First-principles data

## Sc₃Al₅Ir₄Co₂Ni₂ in Pm
SevenNet-0 (machine-learned potential) results
remark: doubtful
ΔE_mix vs. R3̄m Sc₄Ir₂CoNi and R3̄m Al₄Ir₂CoNi: -38.85 meV per atom